DFT results

Formula & System & Functional & Remark & Harmonic wavenumber [cm-1] \\
\hline
3C-silicon carbide & C–Al defect pair (C$_{\mathrm{Si}}$–Al$_{\mathrm{Si}}$), 3C polytype, charge -1, Cs symmetry, local vibrational mode: the highest of 4, mostly of atoms other than the defect's C, in a phonon gap & RPBE at r2SCAN's lattice & its lab check passed, but had no case like this & 705 \\